Simulation summary

Calculations on a freestanding (011)-oriented antipolar Pbca HfO2 thin film with a thickness of 8 cation layers (indexed on a 10.0 × 5.2 × 5.0 Å cell, bare) with r2SCAN+rVV10 (remark: the same calculation in HSE06 missed its lab check; the k-mesh can miss a band edge) yield an ionisation potential from the bulk valence band maximum averaged over the two faces of 7.01 eV.
With HSE06 on r2SCAN+rVV10 geometries, we obtain for a free-standing (100) film of 8 cation layers cut from polar orthorhombic (Pca21) Hf0.5Zr0.5O2 (polar axis c, Hf and Zr in alternate planes, with 2 H2O taken up on each face per 26 Å² cell) (remark: this method missed its lab check; sensitive to the arrangement of H; the k-mesh can miss a band edge) an ionization energy from the bulk VBM at the positive polar surface of 6.76 eV and an IE from the bulk valence band edge (P⁻ face) of 7.20 eV.
Calculations on a freestanding anatase (I41/amd) TiO2 (112) slab with 6 cation layers (with 1 HCl taken up on each face per 29 Å² cell) with HSE06 on r2SCAN+rVV10 geometries (remark: not checked against measurements; sensitive to the arrangement of H; the k-mesh can miss a band edge) yield an ionization energy averaged over both surfaces of 9.21 eV, a mean electron affinity of the two faces of 5.58 eV and a theoretical E_g (counting any surface states) of 3.63 eV.
With r2SCAN+rVV10, we obtain for a substrate-free ZrO2 film with a thickness of 6 cation layers, cut parallel to the (111) plane of the polar Pca21 crystal (polar axis c, bare) (remark: not checked against measurements; the k-mesh can miss a band edge) an ionisation potential at the positive polar surface of 5.34 eV, an E_vac − E_VBM at the negative polar surface of 7.17 eV, an EA (positive polar face) of 2.84 eV, an E_ea (negatively polarised face) of 4.67 eV and a theoretical E_g (counting any surface states) of 2.50 eV.